Calculated properties

orthorhombic MoWO5 [Amm2] was studied in DFT (PBEsol), where its density of states within about 0.2 eV of the Fermi level equals 0.318 states/eV per atom.
Within DFT (PBE), orthorhombic W5Mo2 [Fmmm] (+2.25% (100) biaxial strain) is found to have a longest distance from W to its first shell of neighbours of 2.787 Å and a strain normal to the (100) plane of -1.430 %.